DFT results

methylated amorphous SiO2 (a model of SiOCH), with 2.8 Si-CH3 and 1.4 OH per nm², carrying the product of O-H* + CoCp(CO)2 → O-Co(CO)2* + CpH, reaction Co(CO)2* + H2 → CoH(CO)2* + H* (with that H on an atom that held the fragment), 1.45 nm² cell
functional: r2SCAN+rVV10
remark: one patch of a glass that a learned potential made; the slab may have a lower form
Bader charge of the reacting O atom at the transition state: -1.41 e
Bader charge of the reacting Co atom at the transition state: 0.75 e